First-principles data

| formula | symmetry | functional | formation energy [eV/atom] |
|---|---|---|---|
| Al7Mg2 | P-31m | PBEsol | 0.02 |